* BeZn3Te2S2 in Cmm2: HSE06 energy of mixing ΔE_mix (reference states: BeZn3Te4 and BeZn3S4, both in space group P-43m) 72.51 meV atom⁻¹